Computed values

Within TPSS, As substituting for Se (site 2 of 3) in Cd4Se3Te in Cm (1 out of 12) (remark: doubtful: the moment doesn't fit the electron count, so bands are partly filled on this k-mesh) is found to have a net spin moment of the cell of 0.555 μB and a largest spin moment on one atom of 0.101 μB.
A neutral P vacancy defect (site 2 of 2) in Ag2Ti3TeP6O24 in R3 (supercell of 36 atoms) was studied in r2SCAN meta-GGA, where its net spin moment of the cell equals 1 μB and its largest spin moment on one atom equals 0.360 μB.
Within DFT (PBEsol), Mg substituting for Al (4-fold site) in Al2NP in P3m1 (biaxially strained by +1% in the ordered crystal's own (0001) plane, 1 out of 18) (remark: doubtful: the moment doesn't fit the electron count, so bands are partly filled on this k-mesh) is found to have a net spin moment of the cell of 0.614 μB and a largest spin moment on one atom of 0.053 μB.
Within r²SCAN+D3(BJ), In substituting for Ti in HfTiS4 in P3m1 (1 out of 4) (remark: doubtful) is found to have a net spin moment of the cell of 0.438 μB and a largest spin moment on one atom of 0.035 μB.
A neutral Si vacancy defect in β-silicon nitride (supercell of 28 atoms) was studied in DFT (PBEsol) (remark: doubtful: the moment doesn't fit the electron count, so bands are partly filled on this k-mesh), where its net spin moment of the cell equals 3.83 μB and its largest spin moment on one atom equals 0.618 μB.
F substituting for O (site 3 of 3) in titanium dioxide in C2221 (1 out of 24) was studied in r2SCAN meta-GGA (remark: doubtful: the moment doesn't fit the electron count, so bands are partly filled on this k-mesh), where its net spin moment of the cell equals 0.515 μB and its largest spin moment on one atom equals 0.108 μB.
Within r2SCAN meta-GGA, Mn substituting for Fe in ScBi2FeO6 in R3 (1 out of 4) (remark: not the ground state) is found to have a net spin moment of the cell of 19 μB and a largest spin moment on one atom of 3.853 μB.
Sn substituting for Bi in LiBiF6 in R-3 (1 in 4) was studied in DFT (PBEsol), where its net spin moment of the cell equals 1 μB and its largest spin moment on one atom equals 0.148 μB.
Within DFT (PBEsol), N substituting for O (next to 2 Zr) in Ba2HfZrO6 in P4/mmm (1 out of 18) is found to have a net spin moment of the cell of 1 μB and a largest spin moment on one atom of 0.483 μB.
Within DFT (PBEsol), neutral interstitial N in KH2N in P21/m (supercell of 32 atoms) is found to have a net spin moment of the cell of 1 μB and a largest spin moment on one atom of 0.409 μB.
Within r2SCAN meta-GGA, Bi substituting for Mn in Rb2MnS2 in Ibam (1 out of 6) (remark: not the ground state) is found to have a net spin moment of the cell of 26 μB and a largest spin moment on one atom of 4.228 μB.
A neutral Sn vacancy defect in K4SnTe4 in P-43m (supercell of 36 atoms) was studied in DFT (PBE), where its net spin moment of the cell equals 4 μB and its largest spin moment on one atom equals 0.329 μB.